Computed values

Crystal	Symmetry	Case	Theory	Remark	Result
Au5 Sb1 Si1	P4/mmm, tetragonal	Sb(i)^0, vs. pure elements, 28 atoms/cell	LAK	doubtful: it includes the strain energy of another functional's geometry	defect formation enthalpy ΔHf 4.05 eV
Cl1 O1 Sc1	Pmmn, orthorhombic	nanosheet, N = 3 layers	HISS	-	theoretical direct gap Eg,dir 6.886 eV
Cu1 La1 S2 (1 0 0)	Pnma, orthorhombic	film 14.3 angstroms in thickness	SevenNet-l3i5 (machine-learned potential)	-	γ_surf 0.48 J/m^2
Mg2 Ni9 V1	P4/mmm, tetragonal	-	r2SCAN+rVV10	doubtful: the average over energy may be far from the value at the Fermi level itself, and can even change the other way	electronic density of states near the Fermi level (within about 0.4 eV) 0.667 states/eV per atom; spin polarization near the Fermi level -49.53 %
Ag1 Au2	I41/amd, tetragonal	Au(i)^0, 24-atom supercell	N12	-	electronic density of states near the Fermi level (within about 0.4 eV) 0.273 states/eV per atom
Ni4 Pt7	P-1, triclinic	-	SevenNet-0 (machine-learned potential)	-	lowest optical-branch frequency at the BZ center (negative for an imaginary mode) 49.71 cm⁻¹
NiSn6Bi	C2/m	(110) surface, 17.1 Å film	r2SCAN+rVV10	-	γ_surf 0.67 J/m^2
Ag2 Al1 Se4 Sr1	I222, orthorhombic	-	PBEsol	-	electronic density of states near the Fermi level (within about 0.2 eV) 0.309 states/eV per atom
Nb2 Ru5 Ti3	P4/mmm, tetragonal	-	PBEsol	-	theoretical bandgap energy 0.00 eV
As4 In7 P3	Imm2, orthorhombic	V(In)^0 (site 4 of 4), vs. pure elements, 28 atoms/cell	r2SCAN+rVV10	-	defect formation enthalpy ΔHf 4.24 eV
Ba1 Mg1 S4 Si1	P21/m, monoclinic	Sb(Mg), substitution level 1/4	HSE06	doubtful	maximum local spin moment 0.361 Bohr magnetons
Fe6 Ge6 Mn1 (10-11)	P6/mmm, hexagonal	film 11.3 angstroms in thickness	LDA	-	WF 4.73 eV
Cu1 Pt3 (10-10)	R-3m, rhombohedral	film 5.5 angstroms in thickness	HSE06	-	WF 5.36 eV
Al1 Ge2 Nd1	P-3m1, trigonal	-	HSE12	doubtful: it relaxed to a cell whose proportions differ from the given one's by over 8%	net magnetic moment μ 0.99 μB per atom
Al1 Mn2 Si1 (1 1 0)	P4/mmm, tetragonal	film 6.1 angstroms in thickness	r²SCAN	-	electronic density of states near the Fermi level (within about 0.2 eV) 0.543 states/eV per atom; spin polarization near the Fermi level -23.24 %; maximum local spin moment 3.367 Bohr magnetons
CsVMo2O8	-	(10-10) film, about 15 Å thick, with Cr for the outermost Mo	HSE06	-	maximum local spin moment 1.528 Bohr magnetons